ruthenia [P4₂/mnm, tetragonal], mode I cleavage on (001), rutile-type structure, cut between atomic planes 1.55 Å apart, with Ru and O outermost on both sides | r²SCAN (remark: alternating moments, which are left out, would lower it) | rigid-body separation energy E_sep at a crack opening of 0.15 Å: 0.266 J m⁻² | rigid-body separation energy E_sep at a crack opening of 0.3 Å: 0.855 J m⁻² | rigid-body separation energy E_sep at a crack opening of 0.41 Å: 1.361 J m⁻² | rigid-body separation energy E_sep at a crack opening of 0.45 Å: 1.547 J m⁻² | rigid-body separation energy E_sep at a crack opening of 0.6 Å: 2.221 J m⁻² | rigid-body separation energy E_sep at a crack opening of 0.8 Å: 2.999 J m⁻²
iridium [Fm3̄m, cubic], cleavage fracture on a (111) plane decorated with Ca_Ir substitutional defects, 3.91 Ca per nm² or 1 per 4 primitive cells of the plane, neutral cell, cut between atomic planes 2.22 Å apart | r²SCAN | energy per unit area to pull the two halves far apart without relaxation: 4.763 J m⁻²
platinum cobaltate [R3̄m, rhombohedral], mode I cleavage on (0001), delafossite structure, cut between atomic planes 2.00 Å apart, with O outermost on one side and Pt on the other | r²SCAN (remark: r2SCAN probably overstates the clean faces' magnetism) | rigid-body separation energy E_sep at a crack opening of 0.15 Å: 0.287 J m⁻² | rigid-body separation energy E_sep at a crack opening of 0.3 Å: 0.895 J m⁻² | rigid-body separation energy E_sep at a crack opening of 0.36 Å: 1.170 J m⁻² | rigid-body separation energy E_sep at a crack opening of 0.45 Å: 1.580 J m⁻² | rigid-body separation energy E_sep at a crack opening of 0.6 Å: 2.222 J m⁻² | rigid-body separation energy E_sep at a crack opening of 0.8 Å: 2.916 J m⁻²
elemental rhodium [Fm3̄m, cubic], cleavage fracture on a (111) plane decorated with Nb_Rh substitutional defects, 4.0 Nb per nm² or 1 per 4 primitive cells of the plane, neutral cell, cut between atomic planes 2.19 Å apart | r²SCAN (remark: r2SCAN probably overstates the clean faces' magnetism) | rigid-body separation energy E_sep at a crack opening of 0.25 Å: 0.442 J m⁻² | rigid-body separation energy E_sep at a crack opening of 0.45 Å: 1.104 J m⁻² | rigid-body separation energy E_sep at a crack opening of 0.49 Å: 1.245 J m⁻² | rigid-body separation energy E_sep at a crack opening of 0.65 Å: 1.800 J m⁻² | rigid-body separation energy E_sep at a crack opening of 0.9 Å: 2.580 J m⁻² | rigid-body separation energy E_sep at a crack opening of 1.4 Å: 3.690 J m⁻²
zinc monosulfide [P6₃mc, hexagonal], mode I cleavage on (101̄0), wurtzite structure, cut between atomic planes 2.20 Å apart, with Zn and S outermost on both sides | r²SCAN | rigid-body separation energy E_sep at a crack opening of 0.15 Å: 0.070 J m⁻² | rigid-body separation energy E_sep at a crack opening of 0.3 Å: 0.226 J m⁻² | rigid-body separation energy E_sep at a crack opening of 0.45 Å: 0.416 J m⁻² | rigid-body separation energy E_sep at a crack opening of 0.6 Å: 0.612 J m⁻² | rigid-body separation energy E_sep at a crack opening of 0.8 Å: 0.853 J m⁻² | rigid-body separation energy E_sep at a crack opening of 1.05 Å: 1.103 J m⁻²
moly disilicide [I4/mmm, tetragonal], cleavage fracture on a (001) plane decorated with Al_Mo substitutional defects, C11b structure, 2.44 Al per nm² or 1 per 4 primitive cells of the plane, neutral cell, cut between atomic planes 1.33 Å apart, with Si outermost on both sides | r²SCAN | rigid-body separation energy E_sep at a crack opening of 2.2 Å: 4.013 J m⁻² | energy per unit area to pull the two halves far apart without relaxation: 4.333 J m⁻²
CoSi2 [Fm-3m], cleavage through a sheet of Sb on Si sites in the (111) plane, fluorite-type structure, 2.05 Sb per nm² or 1 per 4 primitive cells of the plane, neutral cell, cut between atomic planes 1.53 Å apart, with Si outermost on both sides | r²SCAN | energy per unit area to pull the two halves far apart without relaxation: 2.928 J m⁻²
ruthenium monoaluminide [Pm3̄m, cubic], cleavage fracture on a (110) plane decorated with Al_Ru substitutional defects, 1.99 Al per nm² or 1 per 4 primitive cells of the plane, neutral cell, cut between atomic planes 2.11 Å apart, with Ru and Al outermost on both sides | r²SCAN (remark: r2SCAN probably overstates the clean faces' magnetism) | rigid-body separation energy E_sep at a crack opening of 0.25 Å: 0.363 J m⁻² | rigid-body separation energy E_sep at a crack opening of 0.45 Å: 0.957 J m⁻² | rigid-body separation energy E_sep at a crack opening of 0.55 Å: 1.287 J m⁻² | rigid-body separation energy E_sep at a crack opening of 0.65 Å: 1.618 J m⁻² | rigid-body separation energy E_sep at a crack opening of 0.9 Å: 2.384 J m⁻² | rigid-body separation energy E_sep at a crack opening of 1.4 Å: 3.468 J m⁻²
elemental ruthenium [P6₃/mmc, hexagonal], mode I cleavage on (112̄2), cut between atomic planes 1.14 Å apart | r²SCAN | rigid-body separation energy E_sep at a crack opening of 1.05 Å: 3.758 J m⁻² | rigid-body separation energy E_sep at a crack opening of 1.4 Å: 4.816 J m⁻² | rigid-body separation energy E_sep at a crack opening of 1.9 Å: 5.846 J m⁻² | rigid-body separation energy E_sep at a crack opening of 2.6 Å: 6.619 J m⁻² | rigid-body separation energy E_sep at a crack opening of 3.6 Å: 7.016 J m⁻² | energy per unit area to pull the two halves far apart without relaxation: 7.147 J m⁻²
aluminium nitride [P6₃mc, hexagonal], cleavage fracture on a (101̄0) plane decorated with Si_N substitutional defects, wurtzite structure, 1.62 Si per nm² or 1 per 4 primitive cells of the plane, neutral cell, cut between atomic planes 1.79 Å apart, with Al and N outermost on both sides | r²SCAN | rigid-body separation energy E_sep at a crack opening of 0.25 Å: 0.519 J m⁻² | rigid-body separation energy E_sep at a crack opening of 0.45 Å: 1.278 J m⁻² | rigid-body separation energy E_sep at a crack opening of 0.65 Å: 2.059 J m⁻² | rigid-body separation energy E_sep at a crack opening of 0.9 Å: 2.915 J m⁻² | rigid-body separation energy E_sep at a crack opening of 1.4 Å: 4.067 J m⁻² | rigid-body separation energy E_sep at a crack opening of 2.2 Å: 4.823 J m⁻²
lithium metatantalate [R3c, rhombohedral], mode I cleavage on (011̄2), LiNbO3-type structure, cut between atomic planes 1.03 Å apart, with Li outermost on one side and O on the other | r²SCAN | rigid-body separation energy E_sep at a crack opening of 0.15 Å: 0.135 J m⁻² | rigid-body separation energy E_sep at a crack opening of 0.3 Å: 0.435 J m⁻² | rigid-body separation energy E_sep at a crack opening of 0.45 Å: 0.802 J m⁻² | rigid-body separation energy E_sep at a crack opening of 0.6 Å: 1.176 J m⁻² | rigid-body separation energy E_sep at a crack opening of 0.8 Å: 1.641 J m⁻² | rigid-body separation energy E_sep at a crack opening of 1.05 Å: 2.128 J m⁻²
scandium [P6₃/mmc, hexagonal], mode I cleavage on (011̄2), cut between atomic planes 1.29 Å apart | r²SCAN (remark: a lower, probably false magnetic state was set aside) | rigid-body separation energy E_sep at a crack opening of 1.05 Å: 0.901 J m⁻² | rigid-body separation energy E_sep at a crack opening of 1.4 Å: 1.294 J m⁻² | rigid-body separation energy E_sep at a crack opening of 1.9 Å: 1.776 J m⁻² | rigid-body separation energy E_sep at a crack opening of 2.6 Å: 2.247 J m⁻² | rigid-body separation energy E_sep at a crack opening of 3.6 Å: 2.594 J m⁻² | energy per unit area to pull the two halves far apart without relaxation: 2.779 J m⁻²